Within HSE06 on r2SCAN geometries, an In atom (neighbours O at 2.07, 2.14 and 2.14 Å; nearest metal In at 3.11 Å; 2.99 Å from the defect) with the most spin in its sphere at an O vacancy holding one H (charge 0; as H on metal; the missing O was bonded to 2 In and 1 Ga; nearest metals Ga at 1.8 Å, In at 2.3 Å, Zn at 2.9 Å, In at 3.0 Å and Ga at 3.1 Å) in InGaZnO4 (amorphous, low density, 4.75 g/cm³) (remark: not checked against measurements; a learned potential made the glass; this method's Ga and In couplings were 30 to 70% too small in two measured radicals; the isotropic part lacks core polarization; this form is never the stable one in HSE06) is found to have an isotropic ¹¹⁵In hyperfine coupling of 7561 MHz, a principal ¹¹⁵In hyperfine value (smallest in size) of 7467 MHz, a principal ¹¹⁵In hyperfine value (middle in size) of 7476 MHz and a principal ¹¹⁵In hyperfine value (largest in size) of 7740 MHz.